DFT results

| Formula | Case | Functional | Remark | ⁹¹Zr anisotropic hyperfine coupling constant b (A∥ = a + 2b) [MHz] |
|---|---|---|---|---|
| monoclinic O2Zr | C_{O} defect, charge -1, spin 1/2, on the O site with 4 Zr at a mean 2.21 Å, about C1 symmetry, nucleus: Zr with 6 O at 2.07 to 2.32 Å and 1 C at 2.19 Å, 2.19 Å from the atom with the most spin | PBEsol on HSE06 geometries | this charge is never the stable one; the isotropic part lacks core polarization | -7.12 |